DFT results

Mg₇Ga₂Al₂ (C2/m, no. 12) was studied in DFT-r2SCAN, where its density equals 2.71 g/cm³. Within DFT-r2SCAN, LaIr₃P₂ (C2/m, no. 12) is found to have a density of 13.1 g/cm³. Within DFT-r2SCAN, Au₅InGa (P4/mmm, no. 123) (remark: elastically unstable) is found to have a density of 14.9 g/cm³. La₂Pt₄Sn₃Sb (P4̄m2, no. 115) was studied in DFT-r2SCAN, where its density equals 11.1 g/cm³. Ba₂ZnIn₇ (P4̄m2, no. 115) was studied in DFT-r2SCAN, where its density equals 6.53 g/cm³. Within DFT-r2SCAN, Ba₂CuF₆ (C2/m, no. 12) is found to have a density of 5.77 g/cm³. CsSrVO₄ (P2₁/m, no. 11) was studied in DFT-r2SCAN (remark: elastically unstable), where its density equals 3.97 g/cm³. Within DFT-r2SCAN, AgCu(SO₄)₂ (C2/m, no. 12) is found to have a density of 4.18 g/cm³. Within DFT-r2SCAN, AgNiS₂ (R3̄m, no. 166) (remark: elastically unstable) is found to have a density of 5.38 g/cm³. AgRhF₄ (Cmmm, no. 65) was studied in DFT-r2SCAN, where its density equals 5.39 g/cm³. Within DFT-r2SCAN, YF₃ (P6₃/mmc, no. 194) (remark: elastically unstable) is found to have a density of 5.25 g/cm³. In the lab, YF3 (orthorhombic, Pnma) shows a density of 5 g/cm³. Within DFT-r2SCAN, Ba9Ge3N2 (P-3m1) is found to have a density of 5.17 g/cm³.